crystal & space group & case & method & remark & result \\
\hline
columbite-type magnesium metavanadate & - & Co in an interstitial position ($\mathrm{Co_{i}}$) & DFT-r2SCAN & - & Co binding energy (one added atom) -0.17 eV; volume change on inserting one Co atom 9.4 Å³; change in total magnetic moment of the cell on adding one Co atom 3 Bohr magnetons \\
BaCuSeF & P4/nmm, No. 129 & (1 1 1) facet & r2SCAN+rVV10 & - & E$_{surf}$ 0.67 J m-2 \\
Pd$_{5}$TlAs & P4/mmm, No. 123 & - & DFT-r2SCAN & - & bulk modulus B 152 GPa \\
Ba$_{3}$LaO$_{4}$ & R-3m, No. 166 & (01-15) facet & DFT-r2SCAN & - & work function 2.60 eV \\
ScTiP & Pnma, No. 62 & - & r2SCAN+rVV10 & - & density 4.14 g/cm3; energy above the lowest-energy combination of other phases 24 meV/atom; atomisation energy per atom 5.47 eV per atom; DOS at the Fermi level 0.46 per eV per atom \\
YAl$_{3}$N$_{4}$ & Cm, No. 8 & Pd in an interstitial position ($\mathrm{Pd_{i}}$) & DFT-r2SCAN & - & volume change on inserting one Pd atom 24.7 Å³; change in total magnetic moment of the cell on adding one Pd atom 0.00 Bohr magnetons \\
dihafnium silicide & I4/mcm, No. 140 & - & DFT-r2SCAN & - & Wulff-shape surface energy Σγ_hkl A$_{hkl}$/ΣA_hkl 2.303 J m-2; flatness of the equilibrium crystal habit 1.04; Wulff shape elongation 1; particle sphericity from the Wulff construction 0.96; formation energy of a 5 nm nanoparticle -0.455 eV per atom \\
Ti15TcS32 & Cm, monoclinic & - & r2SCANh & the magnetic order is undecided & highest magnetic moment on any atom 1.96 Bohr magnetons; J$_{s}$ 0.04 T \\